Simulation summary

* HgZn3Se4 (space group Pmm2, no. 25): r²SCAN+rVV10 hole mass in the heaviest direction 7.87 mₑ, holes' distance to the next band at their edge 0.08 eV, electrons' least distance to the next band, among the states near their edge 1.90 eV, holes' least distance to the next band, among the states near their edge 0.01 eV, distance from the electrons' edge to the other spin's 0.00 eV, distance from the holes' edge to the other spin's 0.00 eV
* Sr2TaSbO6 (space group P21/c, no. 14): r²SCAN hole mass in the heaviest direction 0.54 mₑ, holes' distance to the next band at their edge 0.00 eV, electrons' least distance to the next band, among the states near their edge 0.14 eV, holes' least distance to the next band, among the states near their edge 0.00 eV, distance from the electrons' edge to the other spin's 0.00 eV, distance from the holes' edge to the other spin's 0.00 eV
* Tl2HgGeS4 (space group I-42m): r²SCAN hole mass in the heaviest direction 3.90 mₑ, holes' distance to the next band at their edge 0.82 eV, electrons' least distance to the next band, among the states near their edge 1.13 eV, holes' least distance to the next band, among the states near their edge 0.53 eV, greatest mass of either carrier in any direction 3.90 mₑ
* AgIn2Se3I (space group P1, no. 1): r²SCAN+rVV10 hole mass in the heaviest direction 3.29 mₑ, holes' distance to the next band at their edge 0.09 eV, electrons' least distance to the next band, among the states near their edge 1.49 eV, holes' least distance to the next band, among the states near their edge 0.01 eV
* Ac2MgGeO6 (space group Fm-3m): r²SCAN hole mass in the heaviest direction 1.89 mₑ, holes' distance to the next band at their edge 0.83 eV, electrons' least distance to the next band, among the states near their edge 0.00 eV, holes' least distance to the next band, among the states near their edge 0.00 eV
* SrCa2CdO4 (space group Cmmm, no. 65): r²SCAN hole mass in the heaviest direction 1.889 mₑ, holes' distance to the next band at their edge 0.09 eV
* alpha-V2O5 (space group Pmmn, no. 59): r²SCAN hole mass in the heaviest direction 11.94 mₑ, holes' distance to the next band at their edge 0.02 eV, electrons' least distance to the next band, among the states near their edge 0.00 eV, holes' least distance to the next band, among the states near their edge 0.00 eV, complexity factor of the electrons 1.1
* BaSiH2 (space group Pnma, no. 62): r²SCAN hole mass in the heaviest direction 0.96 mₑ, holes' distance to the next band at their edge 0.13 eV, electrons' least distance to the next band, among the states near their edge 0.00 eV, holes' least distance to the next band, among the states near their edge 0.07 eV, complexity factor of the electrons 11.4
* Ac2ZnO4 (space group I4/mmm, no. 139): r²SCAN (remark: or more) hole mass in the heaviest direction 50 mₑ
* CaGe3Te4 (space group R3m, no. 160): r²SCAN+rVV10 hole mass in the heaviest direction 0.77 mₑ, holes' distance to the next band at their edge 0.79 eV, electrons' least distance to the next band, among the states near their edge 0.00 eV, holes' least distance to the next band, among the states near their edge 0.09 eV, greatest mass of either carrier in any direction 0.77 mₑ
* Tl2SrSe2 (space group R-3m, no. 166): r²SCAN+rVV10 hole mass in the heaviest direction 0.46 mₑ, holes' distance to the next band at their edge 1.34 eV, electrons' least distance to the next band, among the states near their edge 0.14 eV, holes' least distance to the next band, among the states near their edge 1.26 eV, distance from the electrons' edge to the other spin's 0.00 eV, distance from the holes' edge to the other spin's 0.00 eV
* Sn2SiS4 (space group P2/c, no. 13): r²SCAN+rVV10 hole mass in the heaviest direction 14.68 mₑ, holes' distance to the next band at their edge 0.68 eV, electrons' least distance to the next band, among the states near their edge 0.37 eV, holes' least distance to the next band, among the states near their edge 0.29 eV, mean hole mass within the layers 0.19 mₑ
* NbSBr2 (space group C2): r²SCAN+D4 (remark: or more) hole mass in the heaviest direction 50 mₑ
* TlSn2Se2Cl (space group Pmn21, no. 31): r²SCAN hole mass in the heaviest direction 35.11 mₑ, holes' distance to the next band at their edge 0.06 eV, electrons' least distance to the next band, among the states near their edge 0.18 eV, holes' least distance to the next band, among the states near their edge 0.02 eV, mean hole mass within the layers in r2SCAN 0.15 mₑ
* Si7O13 (space group P21, no. 4): r²SCAN (remark: or more) hole mass in the heaviest direction 50 mₑ
* CaYAlO4 (space group I4mm): r²SCAN (remark: or more) hole mass in the heaviest direction 50 mₑ
* CsGeI2Br (space group Pm, no. 6): r²SCAN+rVV10 hole mass in the heaviest direction 0.29 mₑ, holes' distance to the next band at their edge 1.42 eV, electrons' least distance to the next band, among the states near their edge 0.12 eV, holes' least distance to the next band, among the states near their edge 1.32 eV, distance from the electrons' edge to the other spin's 0.00 eV, distance from the holes' edge to the other spin's 0.00 eV
* Ag2PdCl6 (space group P-31m, no. 162): r²SCAN hole mass in the heaviest direction 1.41 mₑ, holes' distance to the next band at their edge 0.24 eV, greatest mass of either carrier in any direction 1.41 mₑ, greater of the two carriers' density-of-states masses 2.73 mₑ
* Pb3SnSe3I2 (space group R3m, no. 160): r²SCAN+rVV10 hole mass in the heaviest direction 0.53 mₑ, holes' distance to the next band at their edge 0.73 eV, electrons' least distance to the next band, among the states near their edge 0.70 eV, holes' least distance to the next band, among the states near their edge 0.52 eV, mean hole mass within the layers 0.20 mₑ
* LiMn2CuAs2 (space group Ibam, no. 72): r²SCAN hole mass in the heaviest direction 7.11 mₑ, holes' distance to the next band at their edge 0.03 eV, electrons' least distance to the next band, among the states near their edge 0.00 eV, holes' least distance to the next band, among the states near their edge 0.00 eV, distance from the electrons' edge to the other spin's 0.00 eV, distance from the holes' edge to the other spin's 0.00 eV
* Pb3SnS3I2 (space group P3m1, no. 156): r²SCAN+rVV10 hole mass in the heaviest direction 0.52 mₑ, holes' distance to the next band at their edge 0.88 eV, electrons' least distance to the next band, among the states near their edge 0.98 eV, holes' least distance to the next band, among the states near their edge 0.66 eV, mean hole mass within the layers 0.21 mₑ
* ThMn2SiAs4 (space group I-42m): r²SCAN hole mass in the heaviest direction 0.62 mₑ, holes' distance to the next band at their edge 0.71 eV, electrons' least distance to the next band, among the states near their edge 0.41 eV, holes' least distance to the next band, among the states near their edge 0.14 eV
* NaGeAs (space group P63mc, no. 186): r²SCAN+rVV10 hole mass in the heaviest direction 3.29 mₑ, holes' distance to the next band at their edge 0.85 eV, electrons' least distance to the next band, among the states near their edge 0.91 eV, holes' least distance to the next band, among the states near their edge 0.59 eV, mean mass of the heavier carrier 0.38 mₑ, contrast between the electrons' and the holes' directions 23.7
* tetragonal SiS2 (space group I-42d, no. 122): r²SCAN+rVV10 hole mass in the heaviest direction 1.31 mₑ, holes' distance to the next band at their edge 0.64 eV, electrons' least distance to the next band, among the states near their edge 1.16 eV, holes' least distance to the next band, among the states near their edge 0.33 eV